In5N2PAs2 [Cm, #8] by PET-OMat-S (machine-learned potential) → atomic volume 22.7 Å^3/atom
InGaBAlP4 [Pm, #6], -3.6% strain along [001], no Poisson relaxation by r2SCAN → calculated E_gap 0.82 eV
MoSi2C3 [P3m1, #156] by PBEsol → bulk modulus B0 225 GPa
Sr2ZnAl7 [P-4m2, #115] by HSE12 → average DOS within approximately ±0.2 eV of the Fermi level 0.184 states/eV per atom
NaPN2 [Fd-3m, #227] by MN12-SX → calculated direct gap Eg,dir 1.269 eV
Y4Ir2AgAuC2 [I4/mmm, #139] by r²SCAN+SOC (remark: doubtful: the cell and its end members may not have kept one structure) → ΔH_mix relative to Y2IrAuC (P4/mmm) and Y2IrAgC (P4/mmm) -1.152 meV atom⁻¹
BaLaPd2As2 [P-3m1, #164] by LDA → average DOS within approximately ±0.2 eV of the Fermi level 0.296 states/eV per atom
CaIn2Se4 [Fd-3m, #227] by PBEsol → frequency of the lowest Γ-point optical mode (negative values denote imaginary frequencies) 38.88 cm^-1, directionally averaged lattice thermal conductivity κL at room temperature 1.475 W/m-K, mean phonon thermal conductivity κph at room temperature, excluding phonon-isotope scattering 1.478 W/m-K
Y2Ga2Se [R-3m, #166] by r2SCAN → electrical resistivity at 300 K 31.8 μΩ·cm
Nb7Ge [Pm-3] by PET-OMat-S (machine-learned potential) (remark: without LO-TO splitting) → maximum zone-center phonon frequency (no LO-TO splitting) 265 cm^-1
W8AlC3 [P422] by PBEsol → bulk modulus B0 316 GPa
SnTiSiGeO7 [P1, #1] by PBEsol → orientationally averaged effective hole mass (harmonic average) 1.485 m_e, isotropic shear modulus μ (Hill approximation) 57.04 GPa, Hill-averaged Young's modulus 145.4 GPa, νH 0.275, vL (polycrystal) 6.247 km/s
FeCo2Pt6Ni3 [C2/m, #12] by PBEsol → bulk modulus B0 249 GPa
FrCsAgInCl6 [F-43m, #216] by PBEsol+SOC (remark: doubtful) → orientationally averaged effective hole mass (harmonic average) 0.674 m_e
SrPtSe6 [P-1, #2] by TASK → orientationally averaged effective hole mass (harmonic average) 0.573 m_e
Zr3Ir6Fe2Co [C2/m] by vdW-DF-cx (remark: doubtful: it includes the strain energy of another functional's geometry) → ΔH_mix relative to ZrIr2Co (P4/mmm) and ZrIr2Fe (P4/mmm) -2.354 meV atom⁻¹